Formula  Symmetry  Method  Result
Cu2Ga2SeS3  C2, No. 5  DFT (r2SCAN)  mean interatomic distance between selenium and its 4 nearest neighbouring atoms 2.416 angstrom; mean interatomic distance between sulfur and its 4 nearest neighbouring atoms 2.297 angstrom
LiCu2VSeS3  Cm, No. 8  hybrid DFT (HSE06)  mean interatomic distance between selenium and its 4 nearest neighbouring atoms 2.441 angstrom; mean interatomic distance between sulfur and its 4 nearest neighbouring atoms 2.305 angstrom
Cu2Ga2Te3Se  C2  DFT (r2SCAN)  mean interatomic distance between selenium and its 4 nearest neighbouring atoms 2.449 angstrom; mean interatomic distance between tellurium and its 4 nearest neighbouring atoms 2.603 angstrom
Li2Tl2SSe3  C2  hybrid DFT (HSE06)  mean interatomic distance between selenium and its 4 nearest neighbouring atoms 2.607 angstrom